| Crystal | Symmetry | System | Theory | Minimum C-Mo distance [Å] |
|---|---|---|---|---|
| Mo | #229 | substitutional-interstitial Ru-C pair (Ru on the Mo site), 108-site supercell, pair separation 3.56 Å, 2 common host neighbors, C coordinated by 6 Mo | r2SCAN | 1.95 |